Computed values

ordered P₂Se₀.₅S₀.₅ [P1̄, triclinic]
functional: r2SCAN+D3(BJ)
volume per atom: 22.8 Å³ per atom

ordered In₀.₄Al₀.₆As₀.₈Sb₀.₂ [R3m, rhombohedral]
functional: DFT (PBEsol)
volume per atom: 26.2 Å³ per atom